Simulation summary

| formula | case | functional | remark | minimum segregation energy over all sites, relative to a substitutional site in bulk TiN (negative if bound) [eV] |
|---|---|---|---|---|
| Al_Ti substitutional defect at the Σ5 (210)[001] STGB in B1-type TiN | one solute per 0.80 nm² of boundary area | DFT (PBEsol) | not checked against measurements | -0.01 |